{"formula": "Ru(OH)/Ru(10-11) adsorption system", "xc": "RPBE//rev-vdW-DF2", "remark": "the same calculation in rev-vdW-DF2 missed its lab check", "formation energy E_f with respect to solid ruthenium and gaseous H2O and H2 [eV]": -0.04}